zinc-blende AlAs (space group F-43m), vacancy of As next to interstitial H, charge 0, atom: Al with 3 As at 2.47 to 2.65 Å and 1 Al at 2.95 Å, 2.1 Å from the defect
functional: r²SCAN
remark: the vacancy's electrons may be shared out unevenly
net Bader charge on Al in the ground state: 1.32 e
defect-induced change in the Bader charge on aluminum: -0.67 e

adsorbate-free Al(111), surface Al atom (bonded to 6 Al, and to O of the adsorbate; 0.3 Å above the adsorbate-free surface's top heavy atom) beside the adsorbed product of the step Cu(acac)2 → Cu(acac)* + acac*, coverage 0.91 per nm²
functional: r2SCAN on r2SCAN+rVV10 geometries
remark: the product may have lower forms
Al Bader charge (ground state): 0.76 e
q_Bader(Al) with the core hole (hole charge included): -0.38 e

Cl–Si(100)(2×1) with one Si–Cl bond per dimer atom, Al atom (in CH4Al; bonded to H and C, and to 2 Cl of the surface) of reacted AlHMe2 (split into CH4AlCl (with Cl from the slab, on Cl) and CH3 (on Si)), coverage 0.85 per nm²
functional: r2SCAN on r2SCAN+rVV10 geometries
remark: other products may be lower
Al Bader charge (ground state): 2.27 e
q_Bader(Al) with the core hole (hole charge included): 2.28 e
increase in the adsorbate's Bader electron population with the core hole (an overestimate of the charge transfer): 0.44

alpha-Al₂O₃ (space group R3̄c), vacancy-yttrium pair (V(Al)–Y(Al)), charge -3
functional: r²SCAN
net Bader charge of one aluminum atom located 0.9 Å from the centre of the defect: 2.51 e
net Bader charge of one oxygen atom located 1.1 Å from the centre of the defect: -1.62 e
net Bader charge of one oxygen atom located 1.8 Å from the centre of the defect: -1.67 e
net Bader charge of one oxygen atom located 2.0 Å from the centre of the defect: -1.67 e
net Bader charge of one oxygen atom located 2.2 Å from the centre of the defect: -1.67 e
net Bader charge of one oxygen atom located 2.4 Å from the centre of the defect: -1.67 e

aluminum nitride AlN, germanium-beryllium pair (Ge(Al)–Be(Al)), charge 0
functional: r²SCAN
net Bader charge of one aluminum atom located 3.8 Å from the centre of the defect: 2.41 e
mean Bader charge on 2 Al atoms at 4.0 Å from the defect centre: 2.41 e
mean Bader charge on 2 Al atoms at 4.3 Å from the defect centre: 2.41 e

amorphous HfO₂ capacitor with Ti₃AlC(001) electrodes, Al atom (bonded to 1 H at 1.78 Å, 1 O at 1.97 Å and 4 Ti at 2.74 to 2.88 Å; bonded to the added H; in the electrode's outer plane) at interstitial H (0.9 Å outside the electrode's outer plane) in a stack
functional: r²SCAN
remark: one small model of the interface; the stack's own moments are left out
Al Bader charge (ground state): 0.10 e